DFT results

With r2SCAN meta-GGA, we obtain for NbMnFe4 (space group F-43m) an absorption of a small sphere in water (400 to 700 nm) of 12 μm²/μm³ and an absorption of a small sphere in water (700 to 1350 nm) of 3.4 μm²/μm³. With r2SCAN meta-GGA, we obtain for Y3Ni3Al (space group Cmcm) an absorption of a small sphere in water (400 to 700 nm) of 19 μm²/μm³ and an absorption of a small sphere in water (700 to 1350 nm) of 5.6 μm²/μm³.